Crystal & Symmetry & Case & Method & Remark & Result \\
\hline
TiV3O8 & P2/m & (001) biaxial strain, ε_∥ = -2.25%, ε_⊥ = 0 & CHGNet 0.3.0 (machine-learned potential) & - & E(ε) − E(0) 14.25 meV per atom; avg. in-plane stress (+ = tension) -10.42 GPa \\
WMo2 & C2/m & (001) biaxial strain, ε_∥ = +2%, ε_⊥ = 0 & PET-OMAD-S (machine-learned potential) & - & E(ε) − E(0) 22.46 meV per atom; avg. in-plane stress (+ = tension) 11.12 GPa \\
ordered Ta0.5Nb0.5As0.5P0.5 & Pmm2 & biaxial ε_∥ = -1.5%, (001) plane & MACE-MPA-0 (machine-learned potential) & - & E(ε) − E(0) 9.274 meV per atom; avg. in-plane stress (+ = tension) -6.063 GPa \\
CoPtNi2Al4 & I4/mmm & biaxial ε_∥ = -0.5%, (001) plane & EAM (force field) & - & E(ε) − E(0) 0.021 meV per atom; avg. in-plane stress (+ = tension) -0.052 GPa \\
ordered Mg0.5Zn0.5O & Cm & shear strain of +1.5% between the [100] and [010] directions & PET-MAD-S 1.6 (machine-learned potential) & - & E(ε) − E(0) 0.424 meV per atom; shear stress 0.719 GPa \\
ordered Sn0.2Si0.8C & P3m1 & biaxial ε_∥ = -0.75%, (0001) plane & DFT (PBEsol) & - & E(ε) − E(0) 2.133 meV per atom; avg. in-plane stress (+ = tension) -3.938 GPa \\
Ti3Al3C5 & P63/mmc & (0001) biaxial strain, ε_∥ = +2%, ε_⊥ = 0 & PET-OMat-S (machine-learned potential) & - & E(ε) − E(0) 13.57 meV per atom; avg. in-plane stress (+ = tension) 9.778 GPa \\
ordered CdS0.2Te0.8 & R3m & under uniaxial strain of +1.6% in the [11-20] direction, other dimensions fixed & Stillinger-Weber (force field) & - & E(ε) − E(0) 1.957 meV per atom; σ_uniaxial (tensile > 0) 1.220 GPa \\
ordered GaTe0.5Se0.5 & P63mc & biaxial ε_∥ = +3%, (0001) plane & PBE+D3(BJ) & - & E(ε) − E(0) 12.48 meV per atom; avg. in-plane stress (+ = tension) 2.425 GPa \\
HfTi2Ni3Sn3 & Imm2 & under uniaxial strain of +1.6% in the [001] direction, other dimensions fixed & SevenNet-0+D3(BJ) (machine-learned potential) & - & E(ε) − E(0) 3.010 meV per atom; σ_uniaxial (tensile > 0) 3.345 GPa \\
HfZr2NbO8 & Pmm2 & uniaxial [001] strain of +1.6% & DFT (PBE) & - & E(ε) − E(0) 1.855 meV per atom; σ_uniaxial (tensile > 0) 3.466 GPa \\
In2AlN3 & Cmc21 & +3% biaxial strain in the (001) plane & DFT (PBE) & - & E(ε) − E(0) 20.62 meV per atom; avg. in-plane stress (+ = tension) 7.714 GPa \\
RbCaInP2 & P-4m2 & -1.2% biaxial strain in the (001) plane & PBEsol+D3(BJ) & - & E(ε) − E(0) 2.296 meV per atom; avg. in-plane stress (+ = tension) -0.893 GPa \\
ZrWSn2Se4S4 & C2/m & biaxial ε_∥ = +0.75%, (100) plane & r2SCAN meta-GGA & - & E(ε) − E(0) 0.514 meV per atom; avg. in-plane stress (+ = tension) 0.542 GPa \\
K4ZnCSe & R3m & -3% biaxial strain in the (0001) plane & DFT-LDA & - & E(ε) − E(0) 7.952 meV per atom; avg. in-plane stress (+ = tension) -1.591 GPa \\
omega-phase Ti & - & biaxial ε_∥ = +2%, (10-10) plane & PET-OMAD-S (machine-learned potential) & - & E(ε) − E(0) 7.652 meV per atom; avg. in-plane stress (+ = tension) 3.614 GPa \\
Ga4SbAs2P & P-42m & +3% biaxial strain in the (001) plane & GFN1-xTB (tight binding) & - & E(ε) − E(0) 10.58 meV per atom; avg. in-plane stress (+ = tension) 2.214 GPa \\
TiSi & Cmmm & uniaxial [001] strain of -3.6% & DFT (PBEsol) & doubtful & E(ε) − E(0) 10.41 meV per atom \\
ordered W0.5Mo0.5SSe & P-6m2 & biaxial ε_∥ = -1.5%, (0001) plane & MACE-MPA-0+D3(BJ) (machine-learned potential) & - & E(ε) − E(0) 7.049 meV per atom; avg. in-plane stress (+ = tension) -4.037 GPa \\
ordered Sc0.5In0.5N & R-3m & biaxial ε_∥ = +2.4%, (0001) plane & DFT (PBE) & - & E(ε) − E(0) 17.21 meV per atom; avg. in-plane stress (+ = tension) 8.888 GPa \\
CsGaS2-mC16 & - & biaxial ε_∥ = -1.2%, (001) plane & PET-OMAD-S (machine-learned potential) & - & E(ε) − E(0) 0.783 meV per atom; avg. in-plane stress (+ = tension) -0.353 GPa \\
ordered Mg0.5Cd0.25Zn0.25O & P3m1 & shear strain of +4.5% between the [1-100] and [0001] directions & MACE-MPA-0 (machine-learned potential) & - & E(ε) − E(0) 2.508 meV per atom; shear stress 1.363 GPa \\
YRh2 & Fd-3m & (001) biaxial strain, ε_∥ = -2.25%, ε_⊥ = 0 & CHGNet 0.3.0 (machine-learned potential) & - & E(ε) − E(0) 22.55 meV per atom; avg. in-plane stress (+ = tension) -9.152 GPa \\
B2NP & R3m & biaxial ε_∥ = +2%, (0001) plane & PET-MAD-S 1.6 (machine-learned potential) & - & E(ε) − E(0) 10.04 meV per atom; avg. in-plane stress (+ = tension) 9.020 GPa \\